First-principles data

| Compound | Symmetry | Case | Method | Remark | Specific surface energy [J m⁻²] |
|---|---|---|---|---|---|
| ZrTaW2C4 | P21/m | (100) surface, 11.9 Å film | PBEsol | - | 3.39 |
| Ir8Cu(100) surface | I4/mmm, No. 139 | 4.0-Å-thick slab | HISS | doubtful: it includes the strain energy of another functional's geometry | 3.11 |
| TiCoGe(100) surface | Pnma, No. 62 | 12.3-Å-thick slab | PET-OMat-S (machine-learned potential) | - | 1.99 |
| Ta5W4Cu(110) surface | P4/mmm, No. 123 | 9.1-Å-thick slab | r²SCAN+SOC | - | 2.92 |